{"compound": "tetragonal ScNiTeO6", "space_group": "P42nm", "method": "r2SCAN+U", "ratio of bulk to shear moduli (K/G)": 2.61, "compressional wave velocity [km s⁻¹]": 6.83, "S-wave velocity V_S [km s⁻¹]": 3.44, "mean sound velocity v_m [km s⁻¹]": 3.86, "Debye temp. [K]": 515, "minimum lattice thermal conductivity κ_min [W/(m·K)]": 1.5}
{"compound": "SrLaIr2Ga2", "space_group": "P-3m1", "method": "r²SCAN", "remark": "metallic, and in good metals electrons carry most of the heat", "ratio of bulk to shear moduli (K/G)": 5.84, "compressional wave velocity [km s⁻¹]": 3.37, "S-wave velocity V_S [km s⁻¹]": 1.26, "mean sound velocity v_m [km s⁻¹]": 1.43, "Debye temp. [K]": 150, "minimum lattice thermal conductivity κ_min [W/(m·K)]": 0.41}
{"compound": "orthorhombic Sc2LaSi4", "space_group": "Immm", "method": "r²SCAN", "remark": "metallic, and in good metals electrons carry most of the heat", "ratio of bulk to shear moduli (K/G)": 1.61, "compressional wave velocity [km s⁻¹]": 6.61, "S-wave velocity V_S [km s⁻¹]": 3.85, "mean sound velocity v_m [km s⁻¹]": 4.27, "Debye temp. [K]": 471, "minimum lattice thermal conductivity κ_min [W/(m·K)]": 1.1}
{"compound": "Ho2Ru2O7", "space_group": "Fd-3m", "method": "r²SCAN", "ratio of bulk to shear moduli (K/G)": 2.17, "compressional wave velocity [km s⁻¹]": 6.47, "S-wave velocity V_S [km s⁻¹]": 3.46, "mean sound velocity v_m [km s⁻¹]": 3.86, "Debye temp. [K]": 506, "minimum lattice thermal conductivity κ_min [W/(m·K)]": 1.4}
{"compound": "hexagonal InAuSm", "space_group": "P-62m", "method": "r²SCAN", "remark": "metallic, and in good metals electrons carry most of the heat", "ratio of bulk to shear moduli (K/G)": 2.39, "compressional wave velocity [km s⁻¹]": 3.60, "S-wave velocity V_S [km s⁻¹]": 1.86, "mean sound velocity v_m [km s⁻¹]": 2.09, "Debye temp. [K]": 217, "minimum lattice thermal conductivity κ_min [W/(m·K)]": 0.50}
{"compound": "cubic ZrZnF6", "method": "r²SCAN", "ratio of bulk to shear moduli (K/G)": 2.71, "compressional wave velocity [km s⁻¹]": 6.26, "S-wave velocity V_S [km s⁻¹]": 3.11, "mean sound velocity v_m [km s⁻¹]": 3.50, "Debye temp. [K]": 410, "minimum lattice thermal conductivity κ_min [W/(m·K)]": 1.1}
{"compound": "Zn3V2O8", "space_group": "Cmce", "method": "r²SCAN", "ratio of bulk to shear moduli (K/G)": 2.50, "compressional wave velocity [km s⁻¹]": 6.39, "S-wave velocity V_S [km s⁻¹]": 3.26, "mean sound velocity v_m [km s⁻¹]": 3.65, "Debye temp. [K]": 488, "minimum lattice thermal conductivity κ_min [W/(m·K)]": 1.4}
{"compound": "hexagonal Hf4InN3", "space_group": "P63/mmc", "method": "r²SCAN", "remark": "metallic, and in good metals electrons carry most of the heat", "ratio of bulk to shear moduli (K/G)": 1.62, "compressional wave velocity [km s⁻¹]": 5.31, "S-wave velocity V_S [km s⁻¹]": 3.09, "mean sound velocity v_m [km s⁻¹]": 3.43, "Debye temp. [K]": 422, "minimum lattice thermal conductivity κ_min [W/(m·K)]": 1.1}
{"compound": "cubic FeTaAs", "space_group": "F-43m", "method": "r²SCAN", "ratio of bulk to shear moduli (K/G)": 1.93, "compressional wave velocity [km s⁻¹]": 5.61, "S-wave velocity V_S [km s⁻¹]": 3.10, "mean sound velocity v_m [km s⁻¹]": 3.46, "Debye temp. [K]": 416, "minimum lattice thermal conductivity κ_min [W/(m·K)]": 1.1}
{"compound": "fibrous red P", "method": "r2SCAN+rVV10", "ratio of bulk to shear moduli (K/G)": 1.60, "compressional wave velocity [km s⁻¹]": 4.08, "S-wave velocity V_S [km s⁻¹]": 2.38, "mean sound velocity v_m [km s⁻¹]": 2.64, "Debye temp. [K]": 280, "minimum lattice thermal conductivity κ_min [W/(m·K)]": 0.62, "lab value": "P (red): Debye temperature 325 K (0 K)"}
{"compound": "Yb5Cu2Cd", "space_group": "I4/mcm", "method": "r²SCAN", "remark": "metallic, and in good metals electrons carry most of the heat", "ratio of bulk to shear moduli (K/G)": 2.15, "compressional wave velocity [km s⁻¹]": 2.66, "S-wave velocity V_S [km s⁻¹]": 1.42, "mean sound velocity v_m [km s⁻¹]": 1.59, "Debye temp. [K]": 160, "minimum lattice thermal conductivity κ_min [W/(m·K)]": 0.35}
{"compound": "hexagonal TlZnEr", "space_group": "P63/mmc", "method": "r²SCAN", "remark": "metallic, and in good metals electrons carry most of the heat", "ratio of bulk to shear moduli (K/G)": 1.59, "compressional wave velocity [km s⁻¹]": 3.52, "S-wave velocity V_S [km s⁻¹]": 2.06, "mean sound velocity v_m [km s⁻¹]": 2.28, "Debye temp. [K]": 242, "minimum lattice thermal conductivity κ_min [W/(m·K)]": 0.54}
{"compound": "tetragonal Pt4Rh5Ti4", "space_group": "I4/m", "method": "r²SCAN", "remark": "metallic, and in good metals electrons carry most of the heat", "ratio of bulk to shear moduli (K/G)": 2.38, "compressional wave velocity [km s⁻¹]": 5.28, "S-wave velocity V_S [km s⁻¹]": 2.74, "mean sound velocity v_m [km s⁻¹]": 3.07, "Debye temp. [K]": 373, "minimum lattice thermal conductivity κ_min [W/(m·K)]": 1.0}
{"compound": "cubic AlPdIrMg", "space_group": "F-43m", "method": "r²SCAN", "remark": "metallic, and in good metals electrons carry most of the heat", "ratio of bulk to shear moduli (K/G)": 3.11, "compressional wave velocity [km s⁻¹]": 4.89, "S-wave velocity V_S [km s⁻¹]": 2.32, "mean sound velocity v_m [km s⁻¹]": 2.61, "Debye temp. [K]": 320, "minimum lattice thermal conductivity κ_min [W/(m·K)]": 0.90}
{"compound": "trigonal HfCaTeO6", "space_group": "P-31c", "method": "r²SCAN", "ratio of bulk to shear moduli (K/G)": 1.98, "compressional wave velocity [km s⁻¹]": 5.42, "S-wave velocity V_S [km s⁻¹]": 2.98, "mean sound velocity v_m [km s⁻¹]": 3.32, "Debye temp. [K]": 414, "minimum lattice thermal conductivity κ_min [W/(m·K)]": 1.1}
{"compound": "tetragonal Pd2BiF11", "space_group": "I4/mcm", "method": "r²SCAN", "ratio of bulk to shear moduli (K/G)": 2.22, "compressional wave velocity [km s⁻¹]": 5.09, "S-wave velocity V_S [km s⁻¹]": 2.70, "mean sound velocity v_m [km s⁻¹]": 3.02, "Debye temp. [K]": 371, "minimum lattice thermal conductivity κ_min [W/(m·K)]": 1.0}
{"compound": "RuIr2Ga4", "space_group": "I4/mmm", "method": "r²SCAN", "remark": "metallic, and in good metals electrons carry most of the heat", "ratio of bulk to shear moduli (K/G)": 2.31, "compressional wave velocity [km s⁻¹]": 5.09, "S-wave velocity V_S [km s⁻¹]": 2.67, "mean sound velocity v_m [km s⁻¹]": 2.98, "Debye temp. [K]": 359, "minimum lattice thermal conductivity κ_min [W/(m·K)]": 0.95}
{"compound": "monoclinic CeAsO4", "space_group": "P21/c", "method": "r2SCAN+U", "ratio of bulk to shear moduli (K/G)": 2.23, "compressional wave velocity [km s⁻¹]": 5.50, "S-wave velocity V_S [km s⁻¹]": 2.92, "mean sound velocity v_m [km s⁻¹]": 3.26, "Debye temp. [K]": 406, "minimum lattice thermal conductivity κ_min [W/(m·K)]": 1.1}
{"compound": "tetragonal ordered Ba0.2Sr0.8NbO3", "space_group": "P4/mmm", "method": "r²SCAN", "remark": "metallic, and in good metals electrons carry most of the heat", "ratio of bulk to shear moduli (K/G)": 2.05, "compressional wave velocity [km s⁻¹]": 7.24, "S-wave velocity V_S [km s⁻¹]": 3.94, "mean sound velocity v_m [km s⁻¹]": 4.39, "Debye temp. [K]": 552, "minimum lattice thermal conductivity κ_min [W/(m·K)]": 1.5}
{"compound": "tetragonal ordered Ba0.5Sr0.5F2", "space_group": "P4/mmm", "method": "r²SCAN", "ratio of bulk to shear moduli (K/G)": 2.25, "compressional wave velocity [km s⁻¹]": 4.79, "S-wave velocity V_S [km s⁻¹]": 2.53, "mean sound velocity v_m [km s⁻¹]": 2.83, "Debye temp. [K]": 322, "minimum lattice thermal conductivity κ_min [W/(m·K)]": 0.80}
{"compound": "tetragonal Au2Cu5Pd", "space_group": "I4/mmm", "method": "r²SCAN", "remark": "metallic, and in good metals electrons carry most of the heat", "ratio of bulk to shear moduli (K/G)": 2.96, "compressional wave velocity [km s⁻¹]": 4.37, "S-wave velocity V_S [km s⁻¹]": 2.11, "mean sound velocity v_m [km s⁻¹]": 2.37, "Debye temp. [K]": 297, "minimum lattice thermal conductivity κ_min [W/(m·K)]": 0.85}
{"compound": "hexagonal Ga3NiCa3Si2", "space_group": "P-62m", "method": "r²SCAN", "remark": "metallic, and in good metals electrons carry most of the heat", "ratio of bulk to shear moduli (K/G)": 1.39, "compressional wave velocity [km s⁻¹]": 5.65, "S-wave velocity V_S [km s⁻¹]": 3.42, "mean sound velocity v_m [km s⁻¹]": 3.78, "Debye temp. [K]": 421, "minimum lattice thermal conductivity κ_min [W/(m·K)]": 0.97}
{"compound": "monoclinic RuCo2Zr8", "space_group": "C2/m", "method": "r²SCAN", "remark": "metallic, and in good metals electrons carry most of the heat", "ratio of bulk to shear moduli (K/G)": 3.15, "compressional wave velocity [km s⁻¹]": 4.81, "S-wave velocity V_S [km s⁻¹]": 2.27, "mean sound velocity v_m [km s⁻¹]": 2.55, "Debye temp. [K]": 281, "minimum lattice thermal conductivity κ_min [W/(m·K)]": 0.71}
{"compound": "Sc8CO4N3", "space_group": "R-3m", "method": "r²SCAN", "remark": "metallic, and in good metals electrons carry most of the heat", "ratio of bulk to shear moduli (K/G)": 1.36, "compressional wave velocity [km s⁻¹]": 9.37, "S-wave velocity V_S [km s⁻¹]": 5.71, "mean sound velocity v_m [km s⁻¹]": 6.30, "Debye temp. [K]": 835, "minimum lattice thermal conductivity κ_min [W/(m·K)]": 2.3}